First-principles data

PBEsol run on Ga2NAs (space group R3m) finished: DOS within ~0.2 eV of E_F = 0.130 states/eV per atom
PBE run on Ba2PdO3 (100) surface (space group Immm), 7.7 Å thick layer finished: DOS within ~0.2 eV of E_F = 0.204 states/eV per atom
PBE run on TaC (space group F-43m), (110) surface, 8.5 Å film finished: DOS within ~0.2 eV of E_F = 0.332 states/eV per atom
rev-vdW-DF2 run on PtCu2 (100) surface (space group I4/mmm), 4.1 Å thick layer (remark: doubtful: the cell's symmetry or starting geometry may have kept it from a lower structure) finished: DOS within ~0.2 eV of E_F = 0.777 states/eV per atom
PBEsol run on η-AuSn4 (110) surface (space group Ccce), 11.6 Å thick layer (remark: doubtful) finished: DOS within ~0.2 eV of E_F = 0.466 states/eV per atom
PBEsol run on Fe2CoNi (110) surface (space group Pmmm), 6.2 Å thick layer finished: DOS within ~0.2 eV of E_F = 0.904 states/eV per atom, spin polarization around the Fermi energy = -71.68 %, highest spin moment of any atom = 2.874 μB
r²SCAN run on Zr3TiN2 (space group Amm2), (010) surface, 3.8 Å film finished: DOS within ~0.2 eV of E_F = 0.869 states/eV per atom
LDA run on NbSnS2Se2 (space group P2/m), sheet, 1 layer (remark: doubtful: the cell's symmetry or starting geometry may have kept it from a lower structure) finished: DOS within ~0.2 eV of E_F = 0.479 states/eV per atom
PBEsol run on cupric oxide (CuO) (space group P6_3mc), (10-10) surface, 5.3 Å thick layer finished: DOS within ~0.2 eV of E_F = 0.705 states/eV per atom
PBE run on diniobium carbide (Nb2C) (space group P-3m1), (11-20) surface, 4.7 Å thick layer finished: DOS within ~0.2 eV of E_F = 0.856 states/eV per atom
PBE run on ordered Hf0.5Zr0.5N (space group P-6m2) finished: DOS within ~0.2 eV of E_F = 0.253 states/eV per atom
r²SCAN+SOC run on La2Al2I (11-20) surface (space group P6_3/mmc), 6.5 Å thick layer finished: DOS within ~0.2 eV of E_F = 0.784 states/eV per atom
PBEsol run on LuZr (space group Cm) finished: DOS within ~0.2 eV of E_F = 1.208 states/eV per atom
LDA run on RuOCl2 (space group Immm), free-standing 2D crystal, 2 monolayers finished: DOS within ~0.2 eV of E_F = 0.252 states/eV per atom
PW91 run on Heusler MnRh2Ge (space group Fm-3m), (110) surface, 6.4 Å film finished: DOS within ~0.2 eV of E_F = 0.720 states/eV per atom, spin polarization around the Fermi energy = 18.49 %, highest spin moment of any atom = 4.169 μB
PBE run on palladium (Pd) (space group Fm-3m), (111) surface, 13.4 Å thick layer finished: DOS within ~0.2 eV of E_F = 2.349 states/eV per atom